## HfO2:In,Nb (3.12 and 3.12 cat%, respectively) in the monoclinic P21/c phase, no applied stress, one SQS realization with cell contents Hf30InNbO64
r2SCAN+rVV10 results
density: 9.986 g/cm3
effective polar phonon frequency: 343 cm-1

## hydroxylated (-111) surface of monoclinic HfO2 with 2.3 terminal OH/nm² and 2.3 bridging OH/nm², gain peak (mostly the O-H stretch of hydrogen-bonded OH bonded to two Hf; the higher in wavenumber of 2 such) in the infrared difference spectrum (after less before, reacting groups only, field normal to the surface, 20 cm-1 line width) of the step O-H* + WF6 → O-WF5* + HF, slab model with a cell area of 1.3 nm²
r2SCAN+rVV10 results
remark: such values missed their lab check in r2SCAN+rVV10; the product may have lower forms
vibrational frequency in the harmonic approximation: 3569 cm-1